| Crystal | Symmetry | Case | Theory | Result |
|---|---|---|---|---|
| TiWO5 | Amm2 | -3.6% biaxial strain in the (001) plane | PBEsol | lattice constant a 3.625 Å; lattice constant b 3.664 Å; lattice constant c 13.12 Å; density 5.941 g/cm³; mean distance to the nearest neighbour 1.836 Å; shortest distance from O to its first shell of neighbours 1.776 Å |
| scandium indium aluminum nitride (Sc4In2AlN7) | No. 160 | +1.5% uniaxial strain parallel to [0001] | PBE | lattice constant a 3.195 Å; lattice constant c 55.34 Å; density 5.443 g/cm³; mean distance to the nearest neighbour 2.243 Å; shortest distance from Al to its first shell of neighbours 2.154 Å; longest distance from Al to its first shell of neighbours 2.173 Å |
| Al3As2PO12 | No. 5 | -1.6% uniaxial strain parallel to [001] | PBE | lattice constant a 8.827 Å; lattice constant b 5.179 Å; lattice constant c 11.18 Å; density 2.950 g/cm³; mean distance to the nearest neighbour 1.666 Å; shortest distance from O to its first shell of neighbours 1.537 Å |
| ordered In0.5Ga0.5Sb | No. 156 | biaxial ε∥ = -1%, (0001) plane | PBE | lattice constant a 4.488 Å; lattice constant c 7.511 Å; density 5.427 g/cm³; mean distance to the nearest neighbour 2.734 Å; shortest distance from Sb to its first shell of neighbours 2.699 Å; longest distance from Sb to its first shell of neighbours 2.869 Å |